Computed values

ordered W0.75Mo0.25O3 [Pmm2], (010)-plane biaxial strain: +1%
functional: GGA-PBEsol
energy relative to the unstrained cell: 1.797 meV/atom
mean in-plane stress, positive in tension: 2.285 GPa

Sc2Ni2Zn [Immm], (010)-plane biaxial strain: -1.5%
functional: PET-OMAD-S (machine-learned potential)
energy relative to the unstrained cell: 3.699 meV/atom
mean in-plane stress, positive in tension: -2.593 GPa

Pb4SSeTe2 [Imma], shear strain of +4.5% between the [010] and [001] directions
functional: PET-OMAD-S (machine-learned potential)
energy relative to the unstrained cell: 2.048 meV/atom
shear stress: 0.472 GPa

Ni3AlZn2Ga [C2/m], -1.6% biaxial strain in the (010) plane
functional: PET-OMAD-S (machine-learned potential)
energy relative to the unstrained cell: 5.864 meV/atom
mean in-plane stress, positive in tension: -4.741 GPa

C3H5N9 [P-1], (001)-plane biaxial strain: +1.5%
functional: rVV10
energy relative to the unstrained cell: 0.609 meV/atom
mean in-plane stress, positive in tension: 0.643 GPa

Mg3Ni2PdGa3 [P-6], +2% [11-20] uniaxial strain
functional: r2SCAN meta-GGA
remark: doubtful
energy relative to the unstrained cell: 2.186 meV/atom

HgAsP [C2], -2.4% [010] uniaxial strain
functional: GGA-PBEsol
remark: doubtful
energy relative to the unstrained cell: 4.327 meV/atom

Sc3CoRh2Pt6 [C2/m], (001)-plane biaxial strain: -2.4%
functional: r2SCAN meta-GGA
remark: doubtful
energy relative to the unstrained cell: 24.76 meV/atom

Ta3W2Mo [Cmmm], +1% biaxial strain parallel to (100), zero out-of-plane strain
functional: r2SCAN meta-GGA
remark: doubtful
energy relative to the unstrained cell: 5.479 meV/atom

HfZr2Rh3 [Immm], -1.5% biaxial strain in the (001) plane
functional: SevenNet-0 (machine-learned potential)
energy relative to the unstrained cell: 3.544 meV/atom
mean in-plane stress, positive in tension: -2.067 GPa

MnAgCuAl [F-43m], (001)-plane biaxial strain: +1%
functional: MACE-MPA-0 (machine-learned potential)
energy relative to the unstrained cell: 0.445 meV/atom
mean in-plane stress, positive in tension: 0.515 GPa

BAlN2 [Pca21], +3% biaxial strain parallel to (001), zero out-of-plane strain
functional: PET-OMAD-S (machine-learned potential)
energy relative to the unstrained cell: 28.64 meV/atom
mean in-plane stress, positive in tension: 18.29 GPa